Calculated properties

## amorphous GaZnO_x (Ga/Zn = 5/1), O atom (bonded to 3 Ga at 1.79 to 1.93 Å), defect-free, quenched sample 8
HSE06 on r2SCAN geometries results
remark: such values missed their lab check; a learned potential made the glass
¹⁷O quadrupolar coupling constant C_Q: 5.50 MHz

## initially bare hexagonal La2O3(0001), after replacing 0.8 O per nm² by 2 Cl each, reaction O(surface) + Cl2(g) → 2 Cl(surface) + 1/2 O2(g), 1.20 nm² cell
HSE06//r2SCAN+rVV10 results
remark: not checked against measurements
average ΔE of reaction over the coverage range from zero to the present coverage: -1.88 eV

## α-cristobalite SiO2(101) with 4.9 single silanols per nm², band of the rock of CH3 bonded to Si (the 3rd highest in wavenumber of 3 such; one mode per cell) at the reacting site before the step O-SiMe3* + GaMe3 → O-GaMe2* + SiMe4 (earlier: SiMe3(NMe2) binds at O-H and loses NMe2 as HNMe2), 1.6 nm² cell
DFT-PBEsol results
remark: not checked against measurements; less sure, as it couples to atoms that were held; rough, from few k-points
integrated IR absorption intensity per cell, summed over both in-plane polarisations: 1.4 km/mol

## W(110)-(2×1)-O (θ = 1/2, 3-fold hollow sites), C atom (in CH3; bonded to 3 H, and to 3 W of the surface) of the adsorbed product of the step AlMe3 → AlMe2* + Me*, coverage 0.88 per nm²
RPBE ΔSCF on r2SCAN+rVV10 geometries results
remark: its lab check passed, but had no case like this; the product may have lower forms
C 1s binding energy (referenced to the Fermi level, calibrated to one measured line): 283.98 eV